Crystal & Space group & System & Functional & Remark & Result \\
\hline
tetragonal ordered Mg$_{0.5}$Zn$_{0.5}$Se & P-4m2, no. 115 & Bi-on-Zn substitution, alloy with ordered site occupancies & r²SCAN+rVV10 & - & unpaired electrons (charge +1) 0.0; unpaired electrons (charge 0) 1; unpaired electrons (charge -1) 0.0 \\
In-on-Hf substitutional defect near the amorphous HfO$_{2}$/amorphous In$_{2}$O$_{3}$ heterointerface & - & 2.2 Å from interface 1 in a-HfO$_{2}$, coordinated by 6 O & HISS & one site in one model; involves a charge at which the stack's own anions bond to each other; the same calculation in HSE06 missed its lab check & transition level above valence band of amorphous In2O3 (+1/-1) 2.03 eV \\
unsupported (100) nanosheet comprising 6 cationic layers of orthorhombic Pca21-ZrO$_{2}$ & - & c as the polar axis, adsorbate-free 1×2 supercell of area 51 Å² containing 2 Sc_Zr and 1 V_O, dopants in the first cation layer from the surface & one-shot HSE06 on r²SCAN+rVV10 orbitals and geometries & not checked against measurements; the doped film is only metastable & solution energy (taking up bixbyite Sc2O3 and giving off monoclinic ZrO2) 0.054 eV per Sc \\
wurtzite AlN & P63mc & Ir on Al's site, charge +1, spin 1/2, about C1 symmetry, nucleus: Ir with 4 N at 1.97 to 2.06 Å, part of the defect and with the most spin & r²SCAN on HSE06 geometries & transition-metal guests' couplings missed their lab check; the orbital term is left out, and may be large; the isotropic part lacks core polarization; in a test radical the isotropic part was over 25% off the all-electron value & axial ¹⁹³Ir hyperfine coupling b (A∥ = a + 2b) 22.4 MHz \\
m-zirconium(IV) oxide & - & pair made of a Si-on-Zr substitution and a Si-on-Zr substitution, charge +1, spin 1/2, about C1 symmetry, nucleus: O with 2 Si at 1.66 to 1.88 Å and 1 Zr at 2.37 Å, 4.26 Å from the atom with the most spin & HSE06 & - & isotropic ¹⁷O hyperfine coupling a -2.39 MHz; axial ¹⁷O hyperfine coupling b (A∥ = a + 2b) -3.56 MHz; net spin on the atom (in its Voronoi cell) 0.019 electrons; net p spin on the atom (in its PAW sphere) 0.017 electrons \\
clean (111) face of In$_{2}$O$_{3}$ in the bixbyite structure & - & etch step (*Cl)2(*O)2(*OH)InCl → the surface without it + InCl3(g) (InCl3 leaving; once the site has reacted with 3 HCl), simulation cell of 1.78 nm² & RPBE//r²SCAN+rVV10 & not checked against measurements; other bonds change too & reaction energy (to the separated products) 0.37 eV; desorption energy of the gaseous product 1.26 eV \\
N segregated at the Σ5 (310)[001] symmetric tilt grain boundary in bcc W & - & minimum-energy interstitial configuration, one solute per 0.79 nm² & r2SCAN & this method missed its lab check & segregation energy from an interstitial site in bulk W (negative if bound) -2.39 eV \\
tetragonal tungsten silicide & I4/mmm, no. 139 & Cd-on-W substitution & r2SCAN & - & Bader charge of Cd 0.25 e; magnetic moment of Cd 0 μB; relaxation volume 9.3 Å³; shortest Cd-Si distance 2.71 Å; shortest Cd-W distance 3.21 Å \\
NbN & P-6m2 & In on N's site, rich limits set by the pure elements or spontaneous vacancies, ignoring other compounds & PBEsol on r²SCAN geometries & not checked against measurements & solution energy (Nb-rich, In from bulk In) 9.62 eV; solution energy (N-rich, In from bulk In) 12.28 eV \\
a-GaZnO (Ga:Zn = 1:1) & - & O atom (bonded to 2 Ga and 1 Zn; 2.99 Å from the defect) at an O vacancy holding one H (charge +1; as H on metal; the missing O was bonded to 2 Ga and 2 Zn; nearest metals Ga at 1.8 Å, Ga at 2.1 Å, Zn at 2.4 Å, Zn at 2.4 Å and Zn at 3.5 Å) & LAK on r²SCAN geometries & such values missed their lab check; a learned potential made the glass & quadrupole coupling C_Q of ¹⁷O 5.28 MHz \\
Hf(CH$_{3}$O)(CH$_{3}$)(a) → Hf(CH$_{3}$O)(a) + CH$_{3}$(a), HfN(100), Hf/N termination & - & - & rev-vdW-DF2 & - & Hf-C distance in the transition state (breaking bond) 3.87 Å; magnitude of the transition state's imaginary frequency (rigid slab) 206 cm-1; net Bader charge on the adsorbate in the transition state -0.62 e; zero-point correction to the forward barrier -0.01 eV \\
amorphous In-Ga oxide (In:Ga = 1:5) & - & O atom (bonded to 3 Ga; 2.71 Å from the defect) at an O vacancy (charge +2; the missing O was bonded to 4 Ga; nearest metals Ga at 2.2 Å, Ga at 2.3 Å, Ga at 3.1 Å, Ga at 3.1 Å and Ga at 3.1 Å) & r2SCAN & not checked against measurements; a learned potential made the glass; includes a lasting rearrangement of the glass; without the cell's charged background, about 0.2 eV higher per unit of positive charge; with the core hole its sign may differ & initial-state O 1s binding-energy shift (relative to its element's mean in the defect-free film) -0.07 eV; initial-state O 1s binding-energy shift (relative to the same atom without the defect) 0.00 eV \\
RuSi & Pm-3m & dissolved Ni, rich limits set by the pure elements or spontaneous vacancies, ignoring other compounds & PBEsol on r²SCAN geometries & not checked against measurements & equilibrium activation energy of diffusion as an interstitial, from its most stable site (Ru-rich) 5.75 eV; equilibrium activation energy of diffusion as an interstitial, from its most stable site (Si-rich) 6.00 eV \\
reaction of HfF$_{4}$ with Si$_{2}$Cl$_{6}$ to form Hf(SiCl$_{3}$)F$_{3}$ and SiCl$_{3}$F in the gas phase & - & - & PW6B95-D3(BJ)//ωB97X-D3(BJ) & not checked against measurements; an atom bridges the metal and another atom in the product & reaction enthalpy at 298 K 69.8 kJ/mol \\
diamond cubic elemental silicon & Fd-3m, no. 227 & pair made of interstitial Ni and B on a lattice site, charge 0, spin 1/2, about Cs symmetry, nucleus: B with 4 Si at 2.07 to 2.17 Å and 1 Ni at 2.10 Å, part of the defect, 2.1 Å from the atom with the most spin & DD-PBE0 on HSE06 geometries & another electronic state than HSE06's; the sign means little, as η is near 1 & quadrupole coupling eQVzz/h of ¹¹B -0.35 MHz \\
the reaction SiH4* → SiH3* + H* on Si-terminated tetragonal MoSi2(112) precovered with 9.7 F per nm² & - & 1.24 nm² cell & harmonic transition-state theory on r²SCAN+rVV10//rev-vdW-DF2 & the same calculation in rev-vdW-DF2 missed its lab check on clean surfaces' barriers; the barrier may be too high, as the path starts above the reactants' lowest state; the surface itself rearranges; the layer rearranges into a higher form than its reference, and a lower one may exist; may include a further rebuilding of the surface & log10 of the reaction probability per collision from the gas (300 °C, if the layer doesn't block it) -8.8 \\